HSE06+D3 gives La2Te2S in R-3m a magnetization M of 0.00 μ_B/atom. r2SCAN+U gives AgV2O6 in C2/c a bulk modulus B of 52 GPa. r²SCAN gives Zr7Sn15TaMoO48 in P1 a formation enthalpy of -2.37 eV/atom. r2SCAN+rVV10 gives SnF2·H2O in Cm a crystallographic density Dx of 3.73 g/cm³, an energy relative to competing phases of 14 meV per atom and a cohesive energy of 3.87 eV/atom. r²SCAN predicts that La4Sn2NF in Pmn21 has a magnetization M of 0.00 μ_B/atom. HSE gives Gd3MgAlSi3O10N2 in I4_1/a a calculated direct band gap of 3.96 eV and a calculated band gap including spin-orbit coupling of 3.95 eV. r²SCAN gives FeRh2Zn in P4/mmm a formation enthalpy of -0.40 eV/atom. r2SCAN+rVV10 predicts that ThTe4 in P4/nbm has a crystallographic density Dx of 7.03 g/cm³, an energy relative to competing phases of 62 meV per atom and a cohesive energy of 4.12 eV/atom. r²SCAN predicts that Ba5LaTh25P32 in P2/m has a crystallographic density Dx of 7.32 g/cm³. HSE gives NiZrW3O12 in R-3 a calculated energy band gap of 5.03 eV. r²SCAN predicts that the V_Ti⁰ defect in Ti9Ni7Ge8 in Pm has a change in total cell magnetization due to one vacancy of 1.98 Bohr magnetons. r²SCAN predicts that OsBe4Ge in F-43m has a magnetization M of 0.00 μ_B/atom. r²SCAN predicts that MnRh3Ga4 in I4/mmm has a bulk modulus B of 168 GPa. r²SCAN gives PdPtGa2 in Fm-3m a magnetization M of 0.00 μ_B/atom. r2SCAN+rVV10 gives NaBeP in P6_3/mmc a magnetization M of 0.00 μ_B/atom. r²SCAN gives CdBeS2 in I-42d an ionisation energy of a hydrogen-like donor of 54.7 meV, a donor Bohr radius of 14.8 Å and an ε_static (point-charge screening) of 8.9. r²SCAN predicts that the (311) surface of PtAlSi in Cmce has a surface energy σ of 1.40 J/m^2. HSE gives Co2ZrO6 in Pbcn a calculated direct band gap of 1.10 eV. r²SCAN predicts that Zr4Os7Ge6 in Im-3m has a bulk modulus B of 228 GPa. PBE0 predicts that RbV4O10 in P-1 has a calculated direct band gap of 2.73 eV, a crystallographic density Dx of 3.57 g/cm³ and an energy relative to competing phases of 22 meV per atom. r²SCAN gives SrCaSc2Sb2S2 in I4/mmm a magnetization M of 0.00 μ_B/atom. r²SCAN gives Ta4C3N in Pm-3m a formation enthalpy of -0.77 eV/atom. r²SCAN predicts that NbPd2 in Immm has a formation enthalpy of -0.44 eV/atom. r²SCAN gives Nb3Au2 in I4/mmm (spin-restricted) a formation enthalpy of -0.19 eV/atom.